Computed values

Task: estimate the transition-state theory on HSE06-D3(BJ)//r²SCAN+rVV10 (no better than guessing on published processes) result for the initial uptake of tetrakis(ethylmethylamido)hafnium with no inhibitor on Si(100)-(2×1), with one Cl on each dimer atom versus amorphous SiO2 with 4.1 OH per nm² (precursor at 10 Pa) (remark: r2SCAN+rVV10 missed its lab check on sticking probabilities; first steps on ideal surfaces, not a film's selectivity; one patch of a glass that a learned potential made; the limits are for a further step that takes 1 s or no time; the slab has a lower form; this approach missed its lab check on selectivity; uptake on Cl-terminated Si is rough; uptake on SiO2 may be too high).
Answer: lower limit of log10 of the uptake rate on Cl-terminated Si over that on SiO2 (150 °C) -40.7, lower limit of log10 of the uptake rate on Cl-terminated Si over that on SiO2 (250 °C) -37.4, lower limit of log10 of the uptake rate on Cl-terminated Si over that on SiO2 (350 °C) -35.2, upper limit of log10 of the uptake rate on Cl-terminated Si over that on SiO2 (150 °C) -17.7, upper limit of log10 of the uptake rate on Cl-terminated Si over that on SiO2 (250 °C) -16.1 and upper limit of log10 of the uptake rate on Cl-terminated Si over that on SiO2 (350 °C) -14.9